Heusler Co₂TiSi, face: (1 1 1), rich: Si | DFT-r2SCAN | surface energy of the most stable (111) termination in the Si-rich limit: 1.80 J/m² | work function of the energetically preferred (111) termination in the silicon-rich limit: 4.92 eV